Calculations on a neutral Se-on-S antisite (site 2 of 3) in Cd6S3Se2Te in P3m1 (36-atom cell) with PBE yield a calculated energy gap between occupied and unoccupied states of 0.000 eV.
With LDA, we obtain for the (11-20) surface of GaAlP2 in P3m1 (7.7 Å film) an ionization potential (IP) of 5.7 eV.
Calculations on the FePtNi (11-20) surface in P3m1, no. 156 (5.3 Å thick film) with PBEsol yield a density of states within about 0.2 eV of the Fermi energy of 1.129 states/eV per atom, a spin polarization around the Fermi energy of -59.99 % and a maximum local spin moment of 3.019 μB.
With PBE0@PBE, we obtain for the (11-20) surface of CdZnS2 in P3m1 (5.9 Å film) a calculated Eg^dir of 4.095 eV.
With PBEsol, we obtain for the (0001) facet of In (indium metal) in P6_3/mmc, no. 194 (8.1 Å thick film) a density of states within about 0.2 eV of the Fermi energy of 0.509 states/eV per atom.
Calculations on the ordered NaCl0.6Br0.4 (100) surface in C2/m, no. 12 (9.1 Å thick film) with PBEsol yield a surface energy per unit area of 0.2 J/m2.
With PBE, we obtain for a neutral O vacancy (next to 1 Ta) in YScTa2O8 in P2 (24-atom cell, from the pure elements) a formation energy E_f of 6.6 eV.
With SevenNet-l3i5 (machine-learned potential), we obtain for a neutral missing Ge atom in Zr3Ge3N8 in R3, no. 146 (pure-element reservoirs, 28-atom supercell) a formation energy E_f of 4.2 eV.
With LAK, we obtain for Mg4SSeTe2 in Pmm2, no. 25 (remark: doubtful: it includes the strain energy of another functional's geometry) a ΔHf of -1.2 eV/atom.
Calculations on a neutral missing Pt atom in K2PtCl4 (dipotassium tetrachloroplatinate) in P4/mmm, no. 123 (supercell of 28 atoms) with LDA yield a M_tot per cell of 2 μB and a maximum local spin moment of 0.350 μB.
Calculations on the WRuN (100) surface in P4/nmm, no. 129 (4.2 Å thick film) with PBE+rVV10L (remark: doubtful: it includes the strain energy of another functional's geometry) yield a surface energy per unit area of 2.5 J/m2.
With PBEsol, we obtain for the (001) surface of HfZrO4 in P21/c (8.0 Å film) an average nearest-neighbor distance of 2.012 angstrom, a film thickness t from the outermost nuclear positions of 6.848 angstrom and a smallest interatomic separation of 1.956 angstrom.
Calculations on the CsGeBr2Cl (010) surface in Cm, no. 8 (4.0 Å thick film) with PBE+D3(BJ) yield a surface energy per unit area of 0.2 J/m2.
With r2SCAN, we obtain for ordered LiBr0.25Cl0.75 in Pm-3m, no. 221 an atomic volume of 18 Å3/atom.
Calculations on a neutral missing Cd atom in Cd3ZnSSe3 in R3m, no. 160 (pure-element reservoirs, 32-atom supercell) with vdW-DF-cx (remark: doubtful: it includes the strain energy of another functional's geometry) yield a formation energy E_f of 3.5 eV.
With WC, we obtain for La2YSe3 in Immm, no. 71 a density of states within about 0.4 eV of the Fermi energy of 0.562 states/eV per atom.